{"compound": "Ho(TeO3)Cl", "space_group": "Pnma", "system": "(101) surface, ending in O over Te and Cl", "method": "r²SCAN", "surface energy [J/m²]": 0.6}
{"compound": "NbK3Se4", "space_group": "Pnma", "system": "W substitutional on Nb (WNb), in the growth that favours it most", "method": "r2SCAN+rVV10 with HSE06 band edges", "formation energy with Fermi level in mid gap [eV]": -0.31}
{"compound": "Chevrel-phase Mo6BaS8", "system": "(10-11) surface plane, Ba-terminated, with S beneath and, on the other side, S-terminated, with Mo beneath", "method": "r²SCAN", "mean surface energy [J/m²]": 0.61, "mean tensile surface stress averaged over directions [N/m]": 0.1}
{"compound": "CdPdF6", "space_group": "R-3", "system": "F vacancy", "method": "r2SCAN with HSE06 band edges", "emission width at 300 K (electron capture at charge +1) [eV]": 0.58}
{"compound": "Al11La3", "space_group": "Immm", "system": "(0 1 1) surface plane, terminated by half a layer of Al, with Al and La beneath", "method": "r²SCAN", "tensile surface stress averaged over directions [N/m]": 1.0}
{"compound": "GaAl3O6", "space_group": "R-3", "system": "(0001) surface, ending in Al over 3 O, Al and Al, from the bulk band edges", "method": "HSE", "electron affinity [eV]": 1.0}
{"compound": "BaPd2S4", "space_group": "P21/m", "system": "(001) surface, ending in half a plane of Ba2S2 over S, from the bulk band edges", "method": "r²SCAN", "electron affinity [eV]": 2.3}
{"compound": "monoclinic yttrium niobate", "system": "Fe substitutional on Nb (FeNb)", "method": "r2SCAN with HSE06 band edges", "unpaired electrons (charge +1)": 2, "unpaired electrons (charge 0)": 3, "unpaired electrons (charge -1)": 4, "unpaired electrons (charge -2)": 5, "unpaired electrons (charge -3)": 4}
{"compound": "AlSiO4H", "space_group": "P2_1/c", "system": "(0 0 1) surface plane, O-terminated, with SiH beneath, from the bulk band edges", "method": "HSE", "electron affinity [eV]": -0.1}
{"compound": "chalcopyrite GaInAs2", "system": "Si substitutional on Ga (SiGa), in the growth that favours it most", "method": "r2SCAN+rVV10 with HSE06 band edges", "remark": "further charges may be stable", "formation energy with Fermi level at valence band top (charge +1) [eV]": -0.37, "formation energy with Fermi level at valence band top (charge 0) [eV]": 0.48}
{"compound": "SnZnP14", "space_group": "Pnma", "system": "P monovacancy (VP), site 8d at 0.14 0.05 0.12", "method": "r2SCAN with HSE06 band edges", "remark": "further charges may be stable", "transition level above valence band (+1/-1) [eV]": 1.01, "transition level below conduction band (+1/-1) [eV]": 0.88}
{"compound": "NiAgF3", "space_group": "Cmcm", "system": "(0 0 1) surface plane, terminated by half a layer of AgF, with F beneath, from the bulk band edges", "method": "r2SCAN+U", "electron affinity [eV]": 4.7}
{"compound": "Cu2SrF8", "space_group": "C2/m", "method": "r2SCAN+rVV10", "exfoliation energy without relaxing the layer [meV/Å²]": 24.9, "layer spacing in the crystal [Å]": 4.76, "shortest contact between layers [Å]": 2.46}
{"compound": "BiSnSbO6", "space_group": "P312", "system": "Sn on Bi's site", "method": "r2SCAN with HSE06 band edges", "remark": "further charges may be stable", "zero phonon line (hole capture at charge -1) [eV]": 1.98, "relaxation energy (hole capture at charge -1) [eV]": 0.76, "mean phonon energy (hole capture at charge -1) [meV]": 60, "lower bound on the Huang Rhys factor (hole capture at charge -1)": 12.8, "classical barrier to nonradiative capture (hole capture at charge -1) [eV]": 0.48, "emission peak if radiative (hole capture at charge -1) [eV]": 1.22}
{"compound": "MgHgSe2", "space_group": "R3m", "system": "(11-20) surface, ending in MgHgSe2 over MgHgSe2, from the bulk band edges", "method": "r2SCAN+rVV10", "electron affinity [eV]": 5.1}
{"compound": "iridium diphosphide (IrP2)", "space_group": "P2_1/c", "system": "(0 0 1) surface plane, P-terminated, with P and Ir beneath", "method": "r²SCAN", "outer atoms move out from slab middle (P) [Å]": -0.30}